{"formula": "Heusler Ag2DyIn", "xc": "r2SCAN", "bulk modulus [GPa]": 88}
{"formula": "orthorhombic Ir2Si3Tm3", "sg": "Cmcm", "xc": "r2SCAN", "shear modulus [GPa]": 60, "Young's modulus [GPa]": 157}
{"formula": "Pb20O19", "sg": "P-4", "case": "no spin", "xc": "r2SCAN", "formation energy [eV per atom]": -1.18}
{"formula": "Ba3Mn2O8", "sg": "R-3m", "xc": "r2SCAN", "bulk modulus [GPa]": 79}
{"formula": "monoclinic Au2F8Mg", "sg": "P2_1/c", "xc": "r2SCAN", "magnetic moment [μB per atom]": 0.00}
{"formula": "FeTeSe", "sg": "P213", "xc": "r2SCAN", "shear modulus [GPa]": 36, "Young's modulus [GPa]": 86}
{"formula": "tetragonal AlCuZr4 (110) surface", "sg": "I422", "xc": "r2SCAN", "surface energy [J/m²]": 1.94}
{"formula": "hexagonal Ba3O3S4V2", "sg": "P6_3", "xc": "r2SCAN", "bulk modulus [GPa]": 49}
{"formula": "Co8RuGe8Te7", "sg": "P1", "case": "(001) surface", "xc": "r2SCAN", "surface energy [J/m²]": 0.59}
{"formula": "orthorhombic AgSe2Y (001) surface", "sg": "P2_12_12_1", "xc": "r2SCAN", "surface energy [J/m²]": 0.51}
{"formula": "monoclinic AgCl32Li23Mn4", "sg": "C2/m", "xc": "r²SCAN+U", "density [g/cm³]": 2.43, "energy above competing phases [meV/atom]": 6}
{"formula": "durangite (AlAsFNaO4)", "case": "(100) facet", "xc": "r²SCAN+rVV10", "ionization energy [eV]": 7.70}